DFT results

Compound & Space group & Case & Functional & Surface energy per unit area [J m⁻²] \\
\hline
barium iron tantalate & Fm-3m & (110) face, outermost layer a half layer of O, subsurface Ba2FeTaO2 & r2SCAN+U & 1.24 \\
Sr4Ti5Si4O22 & C2/m & (20-1) face, outermost layer a half layer of Ti, subsurface 2 O & DFT-r2SCAN & 1.40 \\
NiGe2 & Cmce & (110) surface, ending in Ge over Ni & DFT-r2SCAN & 0.83 \\
ZnMoTeO6 & P21212 & (013) surface, ending in half a plane of O over half a plane of Te, O (out of ZnO2), half a plane of O, Mo, O, O, half a plane of O, ZnO (out of ZnO2), half a plane of Te, ZnO2, half a plane of O and Mo & r2SCAN+rVV10 & 0.56 \\
SrIrTeO6 & P312 & (0001) face, outermost layer a half layer of Sr, subsurface 3 O & DFT-r2SCAN & 0.88 \\
LaMnSbO & P4/nmm & (100) face, outermost layer LaMnSbO, subsurface LaMnSbO & DFT-r2SCAN & 0.94 \\
hafnium tritelluride & P2_1/m & (001) face, outermost layer 2 Te, subsurface Hf & r2SCAN+rVV10 & 0.20 \\
Sr10Bi4O3 & I4/mmm & (103) face, outermost layer a half layer of Sr, subsurface SrO & r2SCAN+rVV10 & 0.50 \\
niobium(III) oxide & R-3 & (21-34) face, outermost layer Nb2O3, subsurface Nb2O3 & DFT-r2SCAN & 1.39 \\
Ag2SnGeS4 & Pmn2_1 & (010) face, outermost layer 2 S, subsurface 2 Ag & DFT-r2SCAN & 0.19 \\
dicobalt boride & Pnma & (001) face, outermost layer Co, subsurface B & DFT-r2SCAN & 2.49 \\
CdIn4As4Se & R3m & (11-20) face, outermost layer CdIn4As4Se, subsurface CdIn4As4Se & r2SCAN+rVV10 & 0.65 \\